Computed values

rhombohedral barium chromium fluoride BaCrF6 [R-3m], (0001) plane strained biaxially by -1% | DFT (LDA) | magnetic moment per atom 0.25 μ_B/atom
orthorhombic PdGa3 intermetallic [Cmcm] | DFT-PBEsol (remark: doubtful: it relaxed to a cell whose proportions differ from the given one's by over 8%) | V/N 16.5 Å³ per atom
triclinic CdAlGaSe3Te [P1] | DFT-r2SCAN | directionally averaged hole effective mass (harmonic mean) 0.425 m0 | maximum phonon frequency at Γ (simulation cell) 356.2 1/cm | excess enthalpy over a mechanical mixture of P1 CdGa2Se3Te and P1 CdAl2Se3Te 2.195 meV atom⁻¹
SrMgS2 [P4/mmm] | DFT-PBEsol | V/N 22.7 Å³ per atom
SnBi4S7 [P-3m1], +1.2% uniaxial strain along [11-20] | PBE0 | computed min. direct gap 1.686 eV
tetragonal ScSi2TaO8 [I-4] | DFT (LDA) | computed min. direct gap 3.573 eV
monoclinic zirconium titanium zinc nitride ZrTiZnN [P2/m] | PET-OMat-S (machine-learned potential) | E_f -1.00 eV atom⁻¹
hexagonal Ti3Ni2Zn3 intermetallic [P-62m], lattice fixed to that of Ti3Ni2Au3 | DFT (LDA) | DOS within ~0.2 eV of EF 0.945 states/eV per atom
monoclinic TaSn3S5Te2Se [Pm] | r2SCAN+rVV10 | DOS within ~0.4 eV of EF 0.199 states/eV per atom | maximum phonon frequency at Γ (simulation cell) 347.2 1/cm | excess enthalpy over a mechanical mixture of Pm TaSn3S5Se3 and Pm TaSn3S5Te3 5.470 meV atom⁻¹
monoclinic mercury zinc cadmium selenide HgZnCdSe3 [Cc] | DD-r2SCANH | computed band gap Eg 1.24 eV
hexagonal Ta4Al3 intermetallic [P6/mmm] | DFT-PBEsol | ab-plane electron-phonon resistivity at room temperature 66.98 uOhm cm | ρph(300 K) along c 45.75 uOhm cm | λ 0.882 | mean free path le of conduction electrons at room temperature 2.381 nm
monoclinic ordered In0.5Ga0.5As [Cm] | r2SCAN+D4 | V/N 25.3 Å³ per atom